{"compound": "MnIrAsO6", "space_group": "P-31c", "method": "hybrid DFT (HSE06)", "largest sphere-integrated Mn moment magnitude [μB]": 4.18, "largest sphere-integrated Ir moment magnitude [μB]": 0.79}
{"compound": "Rb3Zn2VF9", "space_group": "P-3m1", "method": "hybrid DFT (HSE06)", "largest sphere-integrated V moment magnitude [μB]": 2.30}
{"compound": "Ba4Nb3VO12", "space_group": "Im-3m", "method": "hybrid DFT (HSE06)", "largest sphere-integrated V moment magnitude [μB]": 2.00}
{"compound": "calcium iridate (CaIrO3)", "space_group": "R-3", "method": "hybrid DFT (HSE06)", "largest sphere-integrated Ir moment magnitude [μB]": 0.47, "largest sphere-integrated O moment magnitude [μB]": 0.11}
{"compound": "AuRhF6", "space_group": "R-3", "method": "hybrid DFT (HSE06)", "largest sphere-integrated Au moment magnitude [μB]": 0.98, "largest sphere-integrated Rh moment magnitude [μB]": 0.16, "largest sphere-integrated F moment magnitude [μB]": 0.13}
{"compound": "LaPd4Bi", "space_group": "F-43m", "method": "hybrid DFT (HSE06)", "largest sphere-integrated Pd moment magnitude [μB]": 0.23, "largest sphere-integrated Bi moment magnitude [μB]": 0.17}
{"compound": "CsYScI6", "space_group": "C2", "method": "hybrid DFT (HSE06)", "largest sphere-integrated Sc moment magnitude [μB]": 0.59}
{"compound": "Tl2PbUBr8", "space_group": "P-1", "method": "hybrid DFT (HSE06)", "largest sphere-integrated U moment magnitude [μB]": 1.94}
{"compound": "SrCaNiF6", "space_group": "P-31c", "method": "hybrid DFT (HSE06)", "largest sphere-integrated Ni moment magnitude [μB]": 1.76}
{"compound": "EuCr2(P2O7)2", "space_group": "P-1", "method": "hybrid DFT (HSE06)", "largest sphere-integrated Eu moment magnitude [μB]": 6.79, "largest sphere-integrated Cr moment magnitude [μB]": 2.45}
{"compound": "Sr2HfVO6", "space_group": "C2/m", "method": "hybrid DFT (HSE06)", "largest sphere-integrated V moment magnitude [μB]": 0.78}
{"compound": "NiCl2·2H2O", "space_group": "C2/m", "method": "hybrid DFT (HSE06)", "largest sphere-integrated Ni moment magnitude [μB]": 1.69}
{"compound": "Ni2PdTe4", "space_group": "Fd-3m", "method": "hybrid DFT (HSE06)", "largest sphere-integrated Ni moment magnitude [μB]": 0.68, "largest sphere-integrated Pd moment magnitude [μB]": 0.17}
{"compound": "LiMgPtO4", "space_group": "Imma", "method": "hybrid DFT (HSE06)", "largest sphere-integrated Pt moment magnitude [μB]": 0.34, "largest sphere-integrated O moment magnitude [μB]": 0.24}
{"compound": "gamma-NiB4O7", "method": "hybrid DFT (HSE06)", "largest sphere-integrated Ni moment magnitude [μB]": 1.73}
{"compound": "BaCuInF7", "space_group": "C2/c", "method": "hybrid DFT (HSE06)", "largest sphere-integrated Cu moment magnitude [μB]": 0.81}